First-principles data

LiV3Cu3 (Cmmm), (010) surface
functional: RPBE
remark: on (010), C next to Cu, O to Cu and Li
E_ads(dissociated CO2, adjacent fragments, RPBE): -0.25 eV

MnB3 (#166)
functional: r²SCAN
atomic volume: 8 Å³/atom

NaKB2Te2O10 (#5)
functional: DD-r2SCANH with spin-orbit coupling
theoretical E_g: 4.7 eV

Mn2Bi3SbSeS7 (#11), (101)-oriented surface
functional: r2SCAN+rVV10
IP: 5.0 eV